| formula | space group | case | functional | remark | result | expt. |
|---|---|---|---|---|---|---|
| SrCa$_{3}$Rh | No. 2 | $\mathrm{v_{Ca}}$ (q = 0) (10-fold site), 30-atom supercell, referenced to the pure elements | DFT-HSE06 | doubtful: it includes the strain energy of another functional's geometry | energy of formation 1.52 eV | - |
| BaY$_{2}$Ag$_{3}$ | No. 123 | (110) surface plane, t$_{film}$ = 7.9 Å | DFT-PBEsol | - | γ$_{surf}$ 0.87 J/m^2 | - |
| BeAl$_{2}$SiN$_{4}$ | No. 121 | $\mathrm{Pb_{Al}}$, substitution level 1/16 | DFT-PBEsol | - | ΔE$_{sub}$ 7.37 eV | - |
| Ga$_{6}$NAs$_{4}$Sb | No. 8 | $\mathrm{H_{i}}$ (q = 0), 36-atom supercell, referenced to the pure elements | DFT (LDA) | doubtful: it includes the strain energy of another functional's geometry | energy of formation -0.67 eV | - |
| Na$_{2}$GeHfSe$_{4}$ | No. 10 | $\mathrm{Bi_{Ge}}$, substitution level 1/4 | DFT-HSE06 | - | theoretical maximum bandgap in the neighbourhood of the Fermi energy 1.043 eV; theoretical HOMO-LUMO gap 0.000 eV | - |
| BaSbAs | No. 156 | - | DFT-HSE06 | - | theoretical bandgap energy 0.00 eV | - |
| La$_{3}$Cu | No. 123 | (110) surface plane, t$_{film}$ = 10.3 Å | DFT (LDA) | doubtful: it includes the strain energy of another functional's geometry | γ$_{surf}$ 0.88 J/m^2 | - |
| fergusonite LuNbO4 | C2/c | - | DFT-HSE06 | - | theoretical maximum bandgap in the neighbourhood of the Fermi energy 5.306 eV; theoretical HOMO-LUMO gap 5.306 eV | - |
| Cd7S4Se2Te | R3m | neutral S-on-Se antisite (site 2 of 2), 42-atom cell, from the pure elements | DFT-HSE06 | - | energy of formation -0.04 eV | - |
| SiGe | P-6m2 | Sn substituting for Ge (site 1 of 3), 1 in 24 | B3PW91 | - | theoretical maximum bandgap in the neighbourhood of the Fermi energy 1.291 eV; theoretical HOMO-LUMO gap 1.291 eV | Si0.5Ge0.5 (alloy, amorphous): optical gap = 1.45 eV (film, hydrogenated a-Si,Ge:H, about 50 at.% Ge, glow discharge, Tauc plot) |
| Ag2Cu7 | P-31m | (11-20) surface, 6.8 Å film | DFT-r2SCAN | - | average nearest-neighbor distance 2.476 Å; z$_{max}$ − z$_{min}$ of the slab's atomic positions 5.538 Å; shortest interatomic distance 2.414 Å | - |
| wurtzite AlAs | - | (11-20) surface plane, t$_{film}$ = 14.0 Å | DFT-PBEsol | - | γ$_{surf}$ 0.74 J/m^2 | - |